## bare alpha-Al2O3 (0001), W atom (in Cl5W; bonded to 5 Cl, and to O of the surface) of reacted WCl6 (split into Cl5OW (with O from the slab, on Al) and Cl (on Al)), coverage 0.73 per nm²
r2SCAN+rVV10 results
remark: other products may be lower
shortest W–Cl bond length: 2.23 angstrom
longest W–Cl bond length: 2.87 angstrom
distance from adsorbate W to the bonded surface O atom: 1.67 angstrom
height along the surface normal, measured from the adsorbate-free slab's topmost heavy atom: 3.8 angstrom